DFT results

HfWN2 in P3m1 was studied in LDA (remark: doubtful: it includes the strain energy of another functional's geometry), where its E_form equals -0.93 eV per atom.
A sheet of InGa5Te6 (-2.4% biaxial strain in its plane) was studied in r2SCAN+D3(BJ), where its ionisation energy equals 5.10 eV.
cadmium mercury fluoride (Cd2HgF6) in Immm was studied in PBEsol, where its unit cell dimension a equals 3.850 Å, its b lattice parameter equals 5.453 Å, its lattice parameter c equals 11.55 Å, its density ρ equals 7.388 g cm⁻³ and its mean NN distance equals 2.342 Å.
A sheet of CPH6F was studied in PBE0@PBE (remark: doubtful), where its ionisation energy equals 8.19 eV.